DFT results

## Y2Cr2C3 (100) surface (space group C2/m), outermost layer half a plane of C, subsurface Y
DFT (r2SCAN) results
mean of the two principal surface stresses (tension positive): 1.4 N/m

## Sc6SeS5 (131) surface (space group C2/m), outermost layer Sc, subsurface Sc4SeS5
DFT (r2SCAN) results
mean of the two principal surface stresses (tension positive): 2.4 N/m